First-principles data

According to r2SCAN+rVV10, Sr single atom on a free-standing 1H-WS2 monolayer with a single O-for-S substitution in the top S layer (where it lands from below) (remark: the spin state depends on the k-mesh) has a Hirshfeld moment of Sr of 0.70 μB and a net spin moment of 2 μB.